Calculated properties

## Ga2O3 with an amorphous structure, H atom (neighbours Ga at 1.58 Å (which has 3 O), Ga at 1.81 Å (4 O); nearest O at 2.23 and 2.63 Å) at an O vacancy holding one H (charge +1; as H on metal; the missing O was bonded to 3 Ga; nearest metals Ga at 1.7 Å, Ga at 1.9 Å, Ga at 2.3 Å, Ga at 3.0 Å and Ga at 3.7 Å)
HSE06 on r²SCAN geometries results
remark: such values missed their lab check, which had only other elements; a learned potential made the glass
quadrupole coupling C_Q of ²H: 0.096 MHz
field-gradient asymmetry η: 0.22

## thermal ALD of Rh on Rh(211) from Rh(EtCp)(chd), then H2, doses: 10 Pa for 2 s then 100 Pa for 10 s, with 5 s purges, chd: 1,3-cyclohexadiene
a mean-field microkinetic model on rev-vdW-DF2 (worse than guessing on published processes) results
remark: this model missed its lab check; every site acts as a step edge in the model; the precursor already loosens a ligand as it lands; the model has no sink for the precursor's carbon, so any that stays limits growth; self-limited growth, with solid C favoured; the cycles swing, perhaps falsely, and their mean is taken
net Rh growth per cycle (300 °C): 1.2 atoms/nm²

## ScAl (Pm-3m), Os on Al's site
PBEsol on r²SCAN geometries results
remark: not checked against measurements
solution energy (against bulk Os and bulk Al): -0.38 eV

## AlN (aluminum nitride), nitrogen monovacancy complexed with a gallium-on-aluminum substitution, charge -2, spin 1/2, about Cs symmetry, nucleus: Al with 4 N at 1.86 to 1.90 Å, 5.25 Å from the atom with the most spin, mean of 2 alike
DD-PBE0 on HSE06 geometries results
remark: the isotropic part lacks core polarization
isotropic ²⁷Al hyperfine coupling a: 26.6 MHz
axial ²⁷Al hyperfine coupling b (A∥ = a + 2b): 1.62 MHz

## AlAs (aluminum arsenide), tellurium-on-arsenic substitution complexed with a carbon-on-arsenic substitution, charge 0, Cs symmetry, local vibrational mode: the 13th highest of 13 found about its light atoms, mostly of atoms other than the defect's C, in a phonon gap
DFT-r2SCAN results
remark: its lab check passed, but had no case like this; further local modes may be missing
isotope shift of the harmonic wavenumber (¹³C in place of ¹²C at the defect's C): -0.5 cm-1

## adsorbed Mg2 cluster on the basal plane of monolayer 1T-HfS2, lowest flat-lying form
r²SCAN+rVV10 results
remark: the program warned about an electronic state
shortest Mg-Mg distance within the cluster: 3.15 Å
shortest distance to a surface S atom: 2.52 Å
net Bader charge on the cluster: 2.29 e
net Hirshfeld spin moment on the cluster: 0.0 μB
adhesion energy against the free cluster frozen in this shape (positive if bound): 2.61 eV

## 4H-silicon carbide (P63mc, no. 186), fluorine interstitial defect complexed with a titanium-on-silicon substitution, in its lowest form at each charge
DD-r²SCAN results
remark: not checked against measurements
lowest principal value of the elastic dipole (positive if it expands the crystal) (charge +1, Fermi level at the valence band top): 19.1 eV
middle principal value of the elastic dipole (positive if it expands the crystal) (charge +1, Fermi level at the valence band top): 19.1 eV
highest principal value of the elastic dipole (positive if it expands the crystal) (charge +1, Fermi level at the valence band top): 27.7 eV

## amorphous In-Zn mixed oxide with a molar In-to-Zn ratio of 1:2, O atom (bonded to 2 In and 1 Zn at 2.00 to 2.12 Å), defect-free, quenched sample 7
HSE06 on r²SCAN geometries results
remark: such values missed their lab check; a learned potential made the glass; the sign means little, as η is near 1
quadrupole coupling C_Q of ¹⁷O: 3.46 MHz

## In-Ga-Zn oxide (amorphous, 1:1:2 metal atomic ratio), O atom (bonded to 2 Ga and 1 Zn; 3.56 Å from the defect) at an O vacancy with one H 4.8 Å away (charge -1; as H on metal; the missing O was bonded to 1 In and 2 Zn; the metals nearest to the vacant site are In at 1.4 Å, Zn at 2.0 Å, Zn at 2.5 Å, Zn at 3.1 Å and Zn at 3.3 Å)
DFT-r2SCAN results
remark: not checked against measurements; a learned potential made the glass; metals trap two of the electrons, and in HSE06 such forms are almost never as stable as charge +1; without the cell's charged background, about 0.2 eV higher per unit of positive charge; with the core hole its sign may differ
initial-state O 1s binding-energy shift (relative to its element's mean in the defect-free film): 0.24 eV
initial-state O 1s binding-energy shift (relative to the same atom without the defect): 0.00 eV

## gaseous S(NEtMe)2, name: bis(ethylmethylamido)sulfur
ωB97M-V//ωB97X-D3(BJ) results
remark: the ion is at best metastable
S 3p share of the extra electron's orbital in the fragmented anion: 67 %
N 2p share of the extra electron's orbital in the fragmented anion: 22 %
root-mean-square radius of the extra electron's orbital in the fragmented anion: 1.8 Å

## strontium and titanium co-doped GaN, rocksalt phase, at 4.17% and 4.17% of the cation sites, respectively, stress-free, one quasi-random Ga44Sr2Ti2N48 cell
DFT (LDA) results
remark: not checked against measurements
lattice constant a: 4.236 Å

## Ti5Si3 (pentatitanium trisilicide) (P63/mcm, no. 193), zirconium-on-silicon substitution
RPBE on r²SCAN geometries results
remark: not checked against measurements
solution energy (against bulk Zr and bulk Si): 3.96 eV

## 2D SnGeSe2 (SnS prototype), top Ge+Se, bottom Sn+Se, in a form with no polar shift, on its own relaxed lattice
DFT (LDA) results
remark: not checked against measurements
energy relative to the polar form: 32.30 meV per 4-atom cell

## alpha-Al2O3 (R-3c), Ni on Al's site, net spin 0 μB at charge +1 and 1 μB at charge 0
DD-r²SCAN + one-dimensional multiphonon theory with HSE06 coupling results
remark: a lower electronic state was found; other routes probably dominate; such values missed their lab check badly, and real capture can be far faster
direct multiphonon capture cross-section at 300 K (hole capture at charge 0): 3.7e-18 cm²

## amorphous solid Ta36Si54C10, melt-quenched
LDA on PBEsol geometries results
remark: some light atoms bonded to each other; a learned potential made the glass
density of states at the Fermi level: 0.42 states/(eV atom)

## Dy2O3 (dysprosium(III) oxide) (Ia-3, no. 206), potassium-on-dysprosium substitution, on the 8a site with 6 O neighbours at a mean 2.28 Å, in the growth that favours it most, with chemical potentials relative to the elements of -1.84 eV for K and -7.83 eV for Dy
r²SCAN with HSE06 band edges results
remark: the guest's 4f shell is frozen; not checked against measurements
formation energy with Fermi level at valence band top (charge -2): 6.29 eV
formation energy with Fermi level in mid gap: 0.84 eV

## dried amorphous SiO2, with strained, exposed Si and 1.4 free OH per nm², surface Si atom (bonded to 4 O, and to Mo of the adsorbate; 1.4 Å below the adsorbate-free surface's top heavy atom) beside intact adsorbed Mo(C6H6)2, coverage 0.69 per nm²
PBEsol ΔSCF on r²SCAN+rVV10 geometries results
remark: its lab check passed, but had no case like this; one small patch, and a learned potential made the glass; the surface is metastable, as it has a lower form
core-level Si 2p3/2 binding energy (from the vacuum level of the adsorbate-free surface, calibrated to one measured line): 108.02 eV
core-level Si 2p3/2 binding-energy shift (relative to the substrate's own line): -0.55 eV

## gas-phase ion-pair formation e⁻ + InCl2(hfac) → InCl2⁺ + hfac⁻ + e⁻, hfac: hexafluoroacetylacetonato
B2GP-PLYP-D3(BJ)//ωB97X-D3(BJ) results
remark: not checked against measurements
thermochemical threshold energy at 0 K: 7.92 eV

## second intermediate for oxidative attack of aqueous H2O2 on the Al-P bond of the AlP model cluster Al(OH)2(H2O)-PH2, 3 further explicit waters, etchant at 1 mol/L, multistep oxidation; at this point: with the bond whole and a new group other than water on the metal
ωB97M-V/SMD//B3LYP-D4 results
Al-P Wiberg bond order (bond to the leaving group): 0.41
intrinsic atomic orbital charge on the central Al: 1.38 e
intrinsic atomic orbital charge on the leaving P: 0.20 e

## adsorbed SiI on the Si-terminated (10-12) surface of NbSi2 at a preadsorbed Si coverage of 15.6 atoms nm⁻², 1.53 nm² cell
rev-vdW-DF2 results
remark: the surface itself rearranges; an adsorbed state may be short-lived; the layer has a lower arrangement that the search missed; the layer is metastable
net Bader charge on the adsorbate: -0.04 e
work function change on adsorption: 0.16 eV
highest harmonic wavenumber of the adsorbate: 346 cm-1

## aqueous equilibrium [Co(C10H12N2O8)(H2O)]²⁻ ⇌ [Co(C10H12N2O8)(OH)]³⁻ + H⁺, ligand, in any protonation state: ethylenediaminetetraacetate
ωB97M-V/SMD//B3LYP-D4 with no outer waters and a literature proton hydration energy results
remark: this method missed its lab check; the method's mean absolute error on like measurements is 4.1 log units
pKa at 25 °C: 17.1
standard Gibbs energy of reaction at 25 °C: 97.7 kJ/mol

## amorphous In-Ga-Zn oxide (In:Ga:Zn = 2:3:1), Ga atom (bonded to 4 O; 3.86 Å from the defect) at an O vacancy with one H 3.4 Å away (charge -1; as H on metal; the missing O was bonded to 2 In, 1 Ga and 1 Zn; the metals nearest to the vacant site are In at 1.5 Å, In at 1.8 Å, In at 2.6 Å, In at 2.8 Å and Ga at 3.4 Å)
DFT-r2SCAN results
remark: not checked against measurements; a learned potential made the glass; metals trap two of the electrons, and in HSE06 such forms are almost never as stable as charge +1; without the cell's charged background, about 0.2 eV higher per unit of positive charge; with the core hole its sign may differ
initial-state Ga 1s binding-energy shift (relative to its element's mean in the defect-free film): -0.17 eV
initial-state Ga 1s binding-energy shift (relative to the same atom without the defect): 0.15 eV

## gaseous PMe2(NEt2), name: (diethylamino)dimethylphosphine
G0W0@ωB97X-D3(BJ)//ωB97X-D3(BJ) results
binding energy of occupied level 13 (counted from the highest, with levels of like energy grouped): 17.6 eV
binding energy of occupied level 14 (counted from the highest, with levels of like energy grouped): 19.7 eV

## a-HfO2 with OH at 6.7 per nm², then chlorine-substituted (Cl for OH, 3.3 per nm²), recoil ejection of HfCl2 from the surface, kick along the outward normal to the group HfCl2 as a whole with ligands that it shared with its neighbours, which has 5 Hf-O and 2 Cl-Hf bonds to the surface and whose Hf lies 3.39 Å below the highest atom, 1.19 nm² cell at 0 K, one trajectory after a recoil of 19.18 eV, the departing fragment being the kicked atoms with any ligands that hung on them, less any that have broken away
r²SCAN molecular dynamics results
remark: may be off, as the trajectory didn't conserve energy well; a learned potential made the glass
rise of the departing fragment (at 14.8 fs): 0.55 Å
rise of the departing fragment (at 29.8 fs): 1.04 Å
rise of the departing fragment (at 46.3 fs): 1.51 Å
rise of the departing fragment (at 67.3 fs): 2.02 Å
rise of the departing fragment (at 88.3 fs): 2.50 Å
rise of the departing fragment (at 112.3 fs): 3.01 Å

## ferroelectric lithium tantalate, cadmium-on-tantalum substitution
DFT-HSE06 results
remark: this charge state isn't settled
distance from the Cd atom to its nearest neighbour, O (charge +3): 2.11 Å
displacement of the Cd atom from the lattice site (charge +3): 0.07 Å
distance from the Cd atom to its nearest neighbour, O (charge +2): 2.11 Å
displacement of the Cd atom from the lattice site (charge +2): 0.07 Å
distance from the Cd atom to its nearest neighbour, O (charge +1): 2.10 Å
displacement of the Cd atom from the lattice site (charge +1): 0.11 Å

## bromine-doped CdTe (F-43m) with a dopant concentration of 4.5×10²⁰ atoms/cm³ (3.12% of the tellurium replaced), periodic array of neutral dopants, at the undoped r2SCAN+rVV10 lattice, no spin-orbit coupling
TASK on r²SCAN geometries results
remark: not checked against measurements; the Fermi level is uncertain; the sampled k-points may miss some valleys
Fermi level above the conduction band edge: 0.856 eV

## reaction CpH* → (Cp)* + H* on Si-terminated HfSi(210) (axes b < c < a)
r²SCAN+rVV10//rev-vdW-DF2 results
remark: not checked against measurements
reaction energy (each species adsorbed separately): -0.66 eV

## hydroxylated wurtzite ZnO(0001) with a bridging OH density of 5.6 × 10¹⁴ cm⁻², surface Zn atom (bonded to 5 O; 1.1 Å below the adsorbate-free surface's top heavy atom; one of 2 alike) beside intact adsorbed SiMe3(NMe2), coverage 0.92 per nm²
r²SCAN+rVV10 results
remark: the slab has an unscreened polarization field; a bond of the surface opens
shortest bond length Zn-O: 2.03 Å
longest bond length Zn-O: 2.17 Å

## interstitial H in amorphous In2O3 (in cells of 150 atoms), charge -1, with H bonded to In at 1.85 Å, In at 1.94 Å, and 2.51 Å from the nearest O
DFT-r2SCAN results
remark: a learned potential made the glass; this method's wavenumbers just missed their lab check
highest harmonic wavenumber of H: 1454 cm-1
Bader charge of H: -0.42 e

## Ge (germanium) (Fd-3m, no. 227), interstitial chromium at a coherent (111) twin boundary, charge +1, relative to its lowest site in the bulk
r²SCAN (VASP) results
remark: not checked against measurements
site energy (0.0 Å from the fault's middle, beside 6 Ge): -0.071 eV
site energy (0.0 Å from the fault's middle, beside 2 Ge): 0.236 eV
site energy (2.9 Å from the fault's middle, beside 4 Ge): -0.033 eV
site energy (3.7 Å from the fault's middle, beside 4 Ge): -0.013 eV

## gas-phase electron-impact dissociative ionization Nb(CF3)Cl4 + e⁻ → CF3⁺ + NbCl4 + 2e⁻
PBE0-D3(BJ)//ωB97X-D3(BJ) results
remark: not checked against measurements
thermochemical threshold energy at 0 K: 10.42 eV

## NH2/NH-terminated β-Si3N4(0001) with 6.0 NH2 nm⁻² and 6.0 NH nm⁻², surface N atom (bonded to H and Si, and to N of the adsorbate; level with the adsorbate-free surface's top heavy atom) beside reacted atomic N (turned into NH (with H from the slab, on N)), coverage 0.67 per nm²
r²SCAN on r²SCAN+rVV10 geometries results
remark: other products may be lower
Bader charge of N (ground state): -1.09 e
Bader charge of N (with the core hole, counting its charge): -1.07 e
local spin moment of N (ground state): 0.21 μB
local spin moment of N (with the core hole): 0.10 μB